Computed values

compound & space group & theory & result \\
\hline
EuRu2Si2 & I4/mmm & r2SCAN & volume 17.4 Å³ per atom \\
triclinic C$_{16}$H$_{28}$MnN$_{10}$O$_{10}$ & P$\bar{1}$ & r2SCAN+rVV10 shifted to the HSE06 gap & onset of direct absorption at 1 per μm 5.40 eV; calculated onset above band gap 1.12 eV; onset of direct absorption at 10 per μm 6.65 eV; direct absorption at 589 nm 0.00 per μm; efficiency of an ideal solar cell 0.5 μm thick by direct absorption 0.0 % \\
MnCoRuAl & F-43m & r2SCAN & states at the Fermi level per eV per atom of its element (Mn 3d) 0.40; states at the Fermi level per eV per atom of its element (Co 3d) 0.47; states at the Fermi level per eV per atom of its element (Ru 4d) 0.50; states at the Fermi level per eV per atom of its element (Al 3p) 0.14 \\
hexagonal hafnium copper germanide HfCuGe & P6$_3$/mmc & r2SCAN & states at the Fermi level 0.31 per eV per atom \\